DFT results

α-cristobalite SiO2(101) with 4.9 single silanols per nm², etch step (*O)SiF3 + HCl(g) + NH3(g) → *OH + NH3(g) + SiClF3(g) (HCl breaking the last Si-O back bond, with NH3 as the proton's relay; once the site has reacted with 2 HF), 1.63 nm² cell / HSE06-D3(BJ)//r2SCAN+rVV10 (remark: r2SCAN+rVV10 missed its lab check on barriers; a better way to the gas may need less; a higher saddle may lie on the way; a proton is already shared or passed in the adsorbed state; the saddle covers only a later part of the step) / overall barrier (largest rise from any state to a later one, desorption included) 2.54 eV
Al2O3/Al0.25Ga0.75N(0001) interface with a nearby aluminum vacancy, interface 1: Ga-polar Al0.25Ga0.75N(0001) against Al2O3, site 0.8 Å into Al0.25Ga0.75N with 3 N and 1 O neighbours / DFT-r2SCAN (remark: one site in one model; the same calculation in HSE06 missed its lab check) / effective correlation energy U (charge -2) 0.56 eV
bixbyite Sc2O3, vacancy–H complex (V_Sc–H_i), charge 0, on the Sc site with 6 O at 2.08 to 2.16 Å, atom: O with 3 Sc at 2.01 to 2.04 Å, 2.4 Å from the defect / DFT-r2SCAN / Bader charge of O (ground state) -1.33 e / change in the Bader charge of O (from the perfect crystal) 0.05 e
initially bare GaAs(110), after adsorbing 3.0 Cl per nm², reaction HCl(g) → Cl(surface) + 1/2 H2(g), 1.35 nm² cell / r2SCAN+rVV10 (remark: this method missed its lab check on metals; a rebuilt layer, which a real surface needn't reach) / mean reaction energy (from zero up to this coverage) -1.08 eV
bare (100)-oriented ZrN surface, ordered monolayer of the phosphonic acid C8H19O3P (R-PO(OH)2 → RPO3H* + ½ H2, R = octyl), molecules packed at 4.77 per nm², 1 to a cell / rev-vdW-DF2 (remark: this kind of calculation missed its lab check; such tilts were far too large) / tilt of the tails from the surface normal 26 degrees
amorphous indium zinc oxide with an atomic In:Zn ratio of 1:1, Zn atom (bonded to 4 O; 2.99 Å from the defect) at an O vacancy (charge 0; the missing O was bonded to 2 In and 2 Zn; nearest metals In at 1.4 Å, Zn at 1.7 Å, In at 2.6 Å, Zn at 2.7 Å and Zn at 3.0 Å) / DFT-r2SCAN (remark: such values missed their lab check; a learned potential made the glass; it may ionize in a larger cell) / quadrupole coupling C_Q of ⁶⁷Zn 19.0 MHz / field-gradient asymmetry η 0.39
(Er + Ta)-doped rutile TiO2 (16-f.u. cell, Ti sites substituted with 1 Er and 1 Ta), T = 0 K, single domain, strain fixed at the zero-stress geometry, most favorable configuration found, SG Cm, ideal rutile cell axes, a ≤ b / DFT (LDA) (remark: the same calculation in r2SCAN+rVV10 missed its lab check; the rutile cell can't hold a distortion that may lower it; a very soft mode makes the permittivity uncertain along one axis; functionals disagree on how polar it is; the cell is polar, so this may be a frozen ferroelectric's response; undoped rutile TiO2 comes out much too soft) / mean static permittivity 680 / static permittivity along a 367 / static permittivity along b 367 / static permittivity along c 1310
sinoite (Si2N2O), substitutional F impurity at the O site (FO), spin magnetic moments of 1 and 0 μB in charge states 0 and -1, respectively, metastable in charge state -1 / DFT-r2SCAN (remark: one charge is never the lowest (negative U); such values missed their lab check) / relaxation energy (charge 0, from the geometry of charge -1) 1.40 eV / Huang Rhys factor (charge 0, from the geometry of charge -1) 33 / effective phonon energy (charge 0, along the 0/-1 configuration coordinate) 38 meV / relaxation energy (charge -1, from the geometry of charge 0) 1.39 eV / Huang Rhys factor (charge -1, from the geometry of charge 0) 31 / effective phonon energy (charge -1, along the 0/-1 configuration coordinate) 39 meV